Computed values

[r²SCAN] Fe4BeAs2 (space group I4/mcm): largest atomic moment = 2.56 μB, magnetisation = 1.27 T, size of the spin polarisation at Fermi level = 48 %, lead of parallel spins over the best other order = 24 meV per magnetic atom